Calculated properties

Task: estimate the r²SCAN result for KNa3Pa2S6 (C2/m).
Answer: magnetization M 0.0 μB/atom

Task: estimate the r2SCAN+U result for CaFeF₄ (C2/c).
Answer: magnetization M 0.7 μB/atom

Q: What does r2SCAN+U give for Ba₂EuNpO₆ (P1̄)?
A: The magnetization M is 0.0 μB/atom.

Q: What does r²SCAN give for BaNp(PO₄)₂ (C2/c)?
A: The magnetization M is 0.0 μB/atom.

Task: estimate the r²SCAN result for ordered V₂In₀.₅Ga₀.₅N (P6̄m2).
Answer: magnetization M 0.0 μB/atom

Q: What does r²SCAN give for CoPaON (P4/mmm)?
A: The magnetization M is 0.0 μB/atom.

Task: estimate the r²SCAN result for YbCo₂Ge₂ (I4/mmm).
Answer: magnetization M 0.0 μB/atom

Q: What does r2SCAN+U give for TlNpCl₅ (C2/c)?
A: The magnetization M is 0.0 μB/atom.

Task: estimate the r²SCAN result for Yb2(CN2)3 (R-3c).
Answer: magnetization M 0.2 μB/atom

Task: estimate the r²SCAN result for Ni₂Ru₄Pt₃ (C2/m).
Answer: magnetization M 0.0 μB/atom

Q: What does r²SCAN give for MnPd4Au4 (I4/mmm)?
A: The magnetization M is 0.5 μB/atom.

Q: What does r²SCAN give for Zr₃Fe₈Cu (R3m)?
A: The magnetization M is 1.3 μB/atom.